Simulation summary

r2SCAN+SOC predicts that niobium replacing aluminum in L12 titanium trialuminide [#221] (1 out of 24) has a density of states within about 0.4 eV of the Fermi level of 0.480 states/eV per atom. hybrid DFT (HSE06) predicts that MgHgAs [#2] has a calculated band gap of 0.00 eV.